First-principles data

a free-standing (001) film of 6 cation layers cut from monoclinic (P21/c) HfO2, 2×1 cell, bare, doped with 1 Ca for Hf and 1 O vacancy per 53 Å² cell, dopants in the outermost cation layer by one-shot HSE06 on r2SCAN+rVV10 orbitals and geometries (remark: not checked against measurements; the k-mesh can miss a band edge) => ionisation energy (face near the dopants) 7.25 eV, ionisation energy (far face) 8.16 eV, electron affinity (face near the dopants) 2.21 eV, electron affinity (far face) 3.13 eV, calculated band gap (counting any surface states) 5.04 eV
isolated slab of 2 cation layers cleaved from bulk rutile SnO<sub>2</sub> (P42/mnm) along the (101) plane, zero adsorbate coverage by HSE06 on r2SCAN+rVV10 geometries (remark: not checked against measurements; the k-mesh can miss a band edge) => ionisation energy (mean of both faces) 8.45 eV, electron affinity (mean of both faces) 5.97 eV, calculated band gap (counting any surface states) 2.48 eV
isolated slab of 6 cation layers cleaved from bulk rutile TiO<sub>2</sub> (P42/mnm) along the (110) plane, 2×1 cell, bare, 1 Hf_Ti per 38 Å² cell, dopants in the middle layers by one-shot HSE06 on r2SCAN+rVV10 orbitals and geometries (remark: not checked against measurements; the k-mesh can miss a band edge) => ionisation energy (face with the higher vacuum level) 8.41 eV, ionisation energy (face with the lower vacuum level) 8.19 eV
vacuum-separated HfO<sub>2</sub> (100) slab containing 6 cation planes and constructed from the non-centrosymmetric orthorhombic structure (space group Pca2_1), polar c axis, 1×2 surface cell (51 Å²), unpassivated, 2 In_Hf + 1 V_O per cell, In in the subsurface (second) cation layer by r2SCAN+rVV10 (remark: not checked against measurements; the k-mesh can miss a band edge) => ionisation energy (face near the dopants) 7.31 eV, ionisation energy (far face) 7.67 eV, electron affinity (face near the dopants) 3.97 eV, electron affinity (far face) 4.34 eV, calculated band gap (counting any surface states) 3.33 eV